When Ca₃SnO₄ (Pmc2₁, #26) is calculated with r2SCAN, the magnetic moment is 0.00 μB/atom.
When LiSr₃RuO₆ (R3̄c, #167) is calculated with r2SCAN, the magnetic moment is 0.00 μB/atom.
We ran HSE06 on KNbO2 (P63/mmc) and found that its theoretical least direct gap is 2.28 eV and its theoretical band gap with spin-orbit coupling is 1.88 eV.
When Be₄P₂S (I4̄m2, #119) is calculated with r2SCAN, the formation energy is -0.57 eV/atom.